DFT results

Q: What does r2SCAN give for Ca$_2$PdAl$_3$ in P6$_3$/mmc?
A: The shear modulus is 52.0 GPa, the Young's modulus is 126 GPa, the Poisson ratio is 0.21, the density is 3.69 g/cm³, the hydrostatic bulk modulus is 73.0 GPa and the universal anisotropy index is 0.01.